Ge–H bond cleavage by H2O in the Ge(SiH₃)(OH)₂–H cluster model of SiGe in aqueous solution, 3 further explicit waters, in pure water, associative path; B3LYP-D4/C-PCM (remark: this method missed its lab check; ωB97M-V's barriers for Ge and SiGe are far above those from measured etch rates); free energy rise between the two structures that determine the ωB97M-V barrier (25 °C) 140.2 kJ/mol
the aqueous cleavage of the Ge-O bond of Ge(OH)3-OGe(OH)3 (a cluster model of GeO2) by H2PO4⁻, 3 further explicit waters, etchant at 1 mol/L, associative path; B3LYP-D4/C-PCM (remark: this method missed its lab check); free energy rise between the two structures that determine the ωB97M-V barrier (25 °C) 38.0 kJ/mol
Ge–H bond cleavage by H2O in the Ge(SiH₃)₂F–H cluster model of SiGe in aqueous solution, 3 further explicit waters, in pure water, associative path; B3LYP-D4/C-PCM (remark: this method missed its lab check; ωB97M-V's barriers for Ge and SiGe are far above those from measured etch rates); free energy rise between the two structures that determine the ωB97M-V barrier (25 °C) 133.9 kJ/mol
the aqueous cleavage of the Si-Si bond of SiH(SiH3)(OH)-SiH3 (a cluster model of silicon) by OH⁻, 3 further explicit waters, etchant at 1 mol/L, associative path; B3LYP-D4/C-PCM (remark: this method missed its lab check); free energy rise between the two structures that determine the ωB97M-V barrier (25 °C) 66.7 kJ/mol
F⁻-assisted hydrolysis of the Si–N bond in the silicon nitride cluster model SiF₃-N(SiH₃)₂ in aqueous solution, 3 further explicit waters, etchant at 1 mol/L, associative path; B3LYP-D4/C-PCM (remark: this method missed its lab check; ωB97M-V's Si-N barriers are far below those from measured etch rates); free energy rise between the two structures that determine the ωB97M-V barrier (25 °C) 55.0 kJ/mol
the aqueous oxidation of the Si-Si bond of SiH2(OH)-SiH(SiH3)2 (a cluster model of silicon) by HO2⁻, 3 further explicit waters, etchant at 1 mol/L, multistep oxidation; B3LYP-D4/C-PCM (remark: this method missed its lab check); free energy rise between the two structures that determine the ωB97M-V barrier (25 °C) 43.2 kJ/mol
the aqueous oxidation of the Si-Ge bond of SiH2(GeH3)-GeH3 (a cluster model of SiGe) by H2O2, 3 further explicit waters, etchant at 1 mol/L, multistep oxidation; B3LYP-D4/C-PCM (remark: this method missed its lab check; ωB97M-V's barriers for Ge and SiGe are far above those from measured etch rates); free energy rise between the two structures that determine the ωB97M-V barrier (25 °C) 129.5 kJ/mol
the aqueous cleavage of the Si-Si bond of Si(OSiH3)(SiH3)(OH)-SiH3 (a cluster model of silicon with oxygen) by OH⁻, 3 further explicit waters, etchant at 1 mol/L, associative path; B3LYP-D4/C-PCM (remark: this method missed its lab check); free energy rise between the two structures that determine the ωB97M-V barrier (25 °C) 57.9 kJ/mol
cleavage of the Si–O bond by aqueous F⁻ in the Si(OSiH₃)₂F-OSiH₃ cluster model of SiO₂, 3 further explicit waters, etchant at 1 mol/L, associative path; B3LYP-D4/C-PCM (remark: this method missed its lab check); free energy rise between the two structures that determine the ωB97M-V barrier (25 °C) 99.6 kJ/mol
breaking of the In-O bond in a cluster model of In₂O₃, In(OH)₂(H₂O)-OIn(OH)₂(H₂O), on reaction with NH₃ in the aqueous phase, 3 further explicit waters, etchant at 1 mol/L, a path on which the metal first binds the new group; B3LYP-D4/C-PCM (remark: this method missed its lab check; the metal has fewer neighbors than in many solids, so may react far more easily than its film; the metal may hold too few waters; ωB97M-V's barriers on metals are below measured ones; forms with a further bridge, which can be much lower, were left out); free energy rise between the two structures that determine the ωB97M-V barrier (25 °C) 37.7 kJ/mol
aqueous oxidation of the Si-Ge bond of SiH2(GeH3)-GeH3 (a cluster model of SiGe) by peracetic acid with HF, 3 further explicit waters, etchant at 1 mol/L, its parts already together, one-step oxidation; B3LYP-D4/C-PCM (remark: this method missed its lab check; ωB97M-V's barriers for Ge and SiGe are far above those from measured etch rates); free energy rise between the two structures that determine the ωB97M-V barrier (25 °C) 107.6 kJ/mol
rupture of the silicon-silicon dimer bond of SiF-Si by the aqueous OH⁻ anion in a model silicon cluster (a nine-atom cage taken from Si(100) and passivated with hydrogen), 3 further explicit waters, etchant at 1 mol/L, associative path; B3LYP-D4/C-PCM (remark: this method missed its lab check); free energy rise between the two structures that determine the ωB97M-V barrier (25 °C) 44.9 kJ/mol